Simulation summary

Within HSE06 on r2SCAN geometries, an O atom (bonded to 1 Ga and 2 Zn; 3.12 Å from the defect) at an O vacancy holding two H (charge +2; as one H on metal and a hydroxyl; the missing O was bonded to 4 Zn; nearest metals Zn at 2.1 Å, Zn at 2.2 Å, Zn at 2.3 Å, Zn at 2.8 Å and Zn at 3.7 Å) in a-GaZnO (Ga:Zn = 1:5) (remark: such values missed their lab check; a learned potential made the glass) is found to have a quadrupole coupling C_Q of ¹⁷O of 4.17 MHz.
Within HSE06 on r2SCAN geometries, an O atom (bonded to 1 In, 1 Ga and 2 Zn at 1.92 to 2.41 Å) in amorphous In-Ga-Zn oxide (In:Ga:Zn = 1:2:1) (defect-free, quenched sample 4) (remark: such values missed their lab check; a learned potential made the glass) is found to have a quadrupole coupling C_Q of ¹⁷O of 1.98 MHz.
Within DFT-r2SCAN, an O atom (bonded to 1 In, 1 Ga and 1 Zn at 1.86 to 2.13 Å) in amorphous InGaZnO$_{4}$ with a low mass density of 4.75 g cm⁻³ (defect-free, melt-quenched sample 5) (remark: such values missed their lab check; a learned potential made the glass) is found to have a quadrupole coupling C_Q of ¹⁷O of 5.26 MHz and a field-gradient asymmetry η of 0.48.
An O atom (bonded to 2 Ga and 1 Zn; 2.09 Å from the defect) at interstitial H (charge -1; as a hydroxyl; nearest metals Ga at 2.4 Å, Zn at 2.5 Å, Zn at 2.6 Å, Zn at 2.7 Å and Ga at 2.9 Å) in a-InGaZnO (In:Ga:Zn = 1:3:6) was studied in LAK on r2SCAN geometries (remark: such values missed their lab check; a learned potential made the glass; metals trap two of the electrons, and in HSE06 such forms are almost never as stable as charge +1; includes a lasting rearrangement of the glass), where its quadrupole coupling C_Q of ¹⁷O equals 3.46 MHz.
Within DFT-r2SCAN, an O atom (bonded to 2 Ga and 1 Zn; 3.67 Å from the defect) at an O vacancy (charge +2; the missing O was bonded to 4 Ga; nearest metals Ga at 1.9 Å, Ga at 2.1 Å, Ga at 2.2 Å, Ga at 2.4 Å and Ga at 3.6 Å) in a-GaZnO (Ga:Zn = 5:1) (remark: such values missed their lab check; a learned potential made the glass) is found to have a quadrupole coupling C_Q of ¹⁷O of 5.60 MHz and a field-gradient asymmetry η of 0.70.
An O atom (bonded to 2 In and 2 Zn; 2.66 Å from the defect) at an O vacancy (charge +2; the missing O was bonded to 1 In, 1 Ga and 2 Zn; nearest metals Zn at 2.1 Å, Zn at 2.1 Å, In at 2.4 Å, Ga at 2.6 Å and In at 3.0 Å) in a-InGaZnO (In:Ga:Zn = 2:1:3) was studied in LAK on r2SCAN geometries (remark: such values missed their lab check; a learned potential made the glass), where its quadrupole coupling C_Q of ¹⁷O equals -2.23 MHz.
An O atom (bonded to 1 Ga and 2 Zn at 1.82 to 2.07 Å) in amorphous In-Ga-Zn oxide (In:Ga:Zn = 1:3:2) (defect-free, quenched sample 4) was studied in HSE06 on r2SCAN geometries (remark: such values missed their lab check; a learned potential made the glass), where its quadrupole coupling C_Q of ¹⁷O equals -2.90 MHz.
Within LAK on r2SCAN geometries, an O atom (bonded to 2 In and 2 Zn; 3.40 Å from the defect) at an O vacancy (charge 0; the missing O was bonded to 3 In and 1 Ga; nearest metals Ga at 1.5 Å, In at 1.8 Å, In at 2.3 Å, In at 2.8 Å and In at 3.8 Å) in a-InGaZnO (In:Ga:Zn = 4:1:1) (remark: such values missed their lab check; a learned potential made the glass) is found to have a quadrupole coupling C_Q of ¹⁷O of 2.42 MHz.
Within DFT-r2SCAN, an O atom (bonded to 1 In, 1 Ga and 1 Zn; 2.78 Å from the defect) at interstitial H (charge -1; as H on metal; nearest metals Ga at 1.6 Å, Ga at 2.4 Å, Zn at 2.5 Å, Zn at 3.0 Å and In at 3.5 Å) in a-InGaZnO (In:Ga:Zn = 2:2:1) (remark: such values missed their lab check; a learned potential made the glass; usually not the lowest form at this charge; includes a lasting rearrangement of the glass) is found to have a quadrupole coupling C_Q of ¹⁷O of 3.92 MHz and a field-gradient asymmetry η of 0.50.
Within DFT-r2SCAN, an O atom (bonded to 1 In and 3 Zn; 3.71 Å from the defect) at interstitial H (charge -1; as a hydroxyl; nearest metals Zn at 2.3 Å, Zn at 2.3 Å, Zn at 2.5 Å, In at 2.7 Å and In at 3.1 Å) in a-InGaZnO (In:Ga:Zn = 4:2:3) (remark: such values missed their lab check; a learned potential made the glass; it may ionize in a larger cell; metals trap two of the electrons, and in HSE06 such forms are almost never as stable as charge +1) is found to have a quadrupole coupling C_Q of ¹⁷O of -2.88 MHz and a field-gradient asymmetry η of 0.48.
Within LAK on r2SCAN geometries, an O atom (bonded to 1 In and 3 Zn; to 1 In and 4 Zn without the defect; 2.86 Å from the defect) at an O vacancy (charge 0; the missing O was bonded to 2 In, 1 Ga and 1 Zn; nearest metals In at 1.5 Å, In at 1.7 Å, Ga at 2.3 Å, Zn at 2.9 Å and Ga at 3.4 Å) in a-InGaZnO (In:Ga:Zn = 3:1:2) (remark: such values missed their lab check; a learned potential made the glass; includes a lasting rearrangement of the glass) is found to have a quadrupole coupling C_Q of ¹⁷O of -1.33 MHz.
An O atom (bonded to 2 In and 1 Ga; 3.97 Å from the defect) at interstitial H (charge -1; as H on metal; nearest metals In at 1.8 Å, Ga at 2.1 Å, Ga at 3.1 Å, Ga at 3.4 Å and Ga at 3.7 Å) in a-InGaO (In:Ga = 1:2) was studied in HSE06 on r2SCAN geometries (remark: such values missed their lab check; a learned potential made the glass; usually not the lowest form at this charge), where its quadrupole coupling C_Q of ¹⁷O equals 4.51 MHz.
Within DFT-r2SCAN, an O atom (bonded to 3 Zn; 3.46 Å from the defect) at an O vacancy holding one H (charge +1; as H on metal; the missing O was bonded to 2 In and 2 Zn; nearest metals In at 2.1 Å, In at 2.3 Å, Zn at 2.5 Å, Zn at 3.1 Å and In at 3.7 Å) in a-InGaZnO (In:Ga:Zn = 2:1:2) (remark: such values missed their lab check; a learned potential made the glass) is found to have a quadrupole coupling C_Q of ¹⁷O of 4.31 MHz and a field-gradient asymmetry η of 0.52.
Within LAK on r2SCAN geometries, an O atom (bonded to 2 In, 1 Ga and 1 Zn; 3.17 Å from the defect) at an O vacancy holding two H (charge +2; as one H on metal and a hydroxyl; the missing O was bonded to 2 In and 2 Zn; nearest metals In at 2.0 Å, Zn at 2.5 Å, In at 2.8 Å, Zn at 3.1 Å and Zn at 3.5 Å) in a-InGaZnO (In:Ga:Zn = 1:1:2) (remark: such values missed their lab check; a learned potential made the glass) is found to have a quadrupole coupling C_Q of ¹⁷O of 3.79 MHz.
Within r2SCAN with semicore states, an O atom (bonded to 2 In, 1 Ga and 1 Zn at 2.05 to 2.13 Å) in a-InGaZnO (In:Ga:Zn = 5:1:3) (defect-free, melt-quenched sample 3) (remark: such values missed their lab check; a learned potential made the glass) is found to have a quadrupole coupling C_Q of ¹⁷O of 2.72 MHz.
An O atom (bonded to 3 Ga and 1 Zn; to 2 Ga and 1 Zn without the defect; 3.66 Å from the defect) at an O vacancy holding two H (charge +2; as one H on metal and a hydroxyl; the missing O was bonded to 2 Ga and 2 Zn; nearest metals Ga at 1.8 Å, Zn at 2.6 Å, Zn at 2.9 Å, Ga at 3.0 Å and Zn at 3.1 Å) in a-GaZnO (Ga:Zn = 1:1) was studied in DFT-r2SCAN (remark: such values missed their lab check; a learned potential made the glass), where its quadrupole coupling C_Q of ¹⁷O equals -4.18 MHz and its field-gradient asymmetry η equals 0.24.
Within r2SCAN with semicore states, an O atom (bonded to 3 In and 1 Zn at 2.07 to 2.44 Å) in a-InGaZnO (In:Ga:Zn = 3:2:1) (defect-free, melt-quenched sample 2) (remark: such values missed their lab check; a learned potential made the glass) is found to have a quadrupole coupling C_Q of ¹⁷O of 2.92 MHz.
An O atom (bonded to 1 In and 2 Ga; 2.56 Å from the defect) at interstitial H (charge -1; as a hydroxyl; nearest metals In at 2.5 Å, Ga at 2.5 Å, In at 2.6 Å, In at 2.6 Å and In at 2.9 Å) in a-InGaO (In:Ga = 2:1) was studied in DFT-r2SCAN (remark: such values missed their lab check; a learned potential made the glass; it may ionize in a larger cell; metals trap two of the electrons, and in HSE06 such forms are almost never as stable as charge +1; includes a lasting rearrangement of the glass), where its quadrupole coupling C_Q of ¹⁷O equals 2.57 MHz and its field-gradient asymmetry η equals 0.46.
Within LAK on r2SCAN geometries, an O atom (bonded to 2 Ga and 1 Zn; 3.08 Å from the defect) at interstitial H (charge -1; as H on metal; nearest metals Ga at 1.7 Å, Ga at 1.8 Å, Ga at 3.2 Å, Ga at 3.3 Å and Ga at 3.6 Å) in a-GaZnO (Ga:Zn = 2:1) (remark: such values missed their lab check; a learned potential made the glass; usually not the lowest form at this charge; includes a lasting rearrangement of the glass) is found to have a quadrupole coupling C_Q of ¹⁷O of -4.74 MHz.
An O atom (bonded to 2 In and 1 Zn at 1.90 to 2.05 Å) in a-InGaZnO (In:Ga:Zn = 2:1:1) (defect-free, melt-quenched sample 2) was studied in r2SCAN with semicore states (remark: such values missed their lab check; a learned potential made the glass), where its quadrupole coupling C_Q of ¹⁷O equals 4.19 MHz.
An O atom (bonded to 3 In and 1 Zn at 2.07 to 2.23 Å) in amorphous In-Zn oxide (In:Zn = 1:1) (defect-free, quenched sample 4) was studied in HSE06 on r2SCAN geometries (remark: such values missed their lab check; a learned potential made the glass), where its quadrupole coupling C_Q of ¹⁷O equals 3.35 MHz.
An O atom (bonded to 3 In and 1 Zn at 2.07 to 2.34 Å) in a-InGaZnO (In:Ga:Zn = 10:1:1) (defect-free, melt-quenched sample 3) was studied in DFT-r2SCAN (remark: such values missed their lab check; a learned potential made the glass; the sign means little, as η is near 1), where its quadrupole coupling C_Q of ¹⁷O equals -1.49 MHz and its field-gradient asymmetry η equals 0.95.
Within LAK on r2SCAN geometries, an O atom (bonded to 1 Ga and 3 Zn at 1.87 to 2.01 Å) in a-InGaZnO (In:Ga:Zn = 1:1:4) (defect-free, melt-quenched sample 1) (remark: such values missed their lab check; a learned potential made the glass) is found to have a quadrupole coupling C_Q of ¹⁷O of 2.34 MHz.
An O atom (bonded to 2 In and 1 Ga; 3.29 Å from the defect) at an O vacancy (charge 0; the missing O was bonded to 3 In; nearest metals In at 1.8 Å, In at 2.0 Å, In at 2.0 Å, Ga at 3.2 Å and In at 3.6 Å) in amorphous In-Ga oxide (In:Ga = 1:1) was studied in HSE06 on r2SCAN geometries (remark: such values missed their lab check; a learned potential made the glass), where its quadrupole coupling C_Q of ¹⁷O equals 3.91 MHz.
Within LAK on r2SCAN geometries, an O atom (bonded to 2 Ga and 1 Zn at 1.84 to 1.98 Å) in amorphous In-Ga-Zn oxide (In:Ga:Zn = 2:3:1) (defect-free, quenched sample 2) (remark: such values missed their lab check; a learned potential made the glass) is found to have a quadrupole coupling C_Q of ¹⁷O of 5.63 MHz.
Within LAK on r2SCAN geometries, an O atom (bonded to 3 In and 1 Ga; to 2 In and 1 Ga without the defect; 2.97 Å from the defect) at an O vacancy holding two H (charge +2; as one H on metal and a hydroxyl; the missing O was bonded to 1 In, 1 Ga and 1 Zn; nearest metals Zn at 1.7 Å, Ga at 2.0 Å, In at 2.8 Å, Zn at 3.3 Å and Zn at 3.3 Å) in a-InGaZnO (In:Ga:Zn = 5:1:6) (remark: such values missed their lab check; a learned potential made the glass) is found to have a quadrupole coupling C_Q of ¹⁷O of -4.01 MHz.
An O atom (bonded to 3 In; 3.62 Å from the defect) at an O vacancy (charge 0; the missing O was bonded to 3 In; nearest metals In at 1.7 Å, In at 2.1 Å, In at 2.3 Å, In at 3.3 Å and In at 4.0 Å) in In$_{2}$O$_{3}$ in the amorphous phase was studied in LAK on r2SCAN geometries (remark: such values missed their lab check; a learned potential made the glass; the structure isn't a minimum in HSE06; it may ionize in a larger cell), where its quadrupole coupling C_Q of ¹⁷O equals 3.73 MHz.
Within DFT-r2SCAN, an O atom (bonded to 4 In at 2.10 to 2.30 Å) in amorphous In-Ga oxide (In:Ga = 3:1) (defect-free, quenched sample 4) (remark: such values missed their lab check; a learned potential made the glass) is found to have a quadrupole coupling C_Q of ¹⁷O of -1.89 MHz and a field-gradient asymmetry η of 0.61.
An O atom (bonded to 3 Ga at 1.83 to 1.93 Å) in a-InGaO (In:Ga = 1:5) (defect-free, melt-quenched sample 1) was studied in r2SCAN with semicore states (remark: such values missed their lab check; a learned potential made the glass), where its quadrupole coupling C_Q of ¹⁷O equals 4.43 MHz.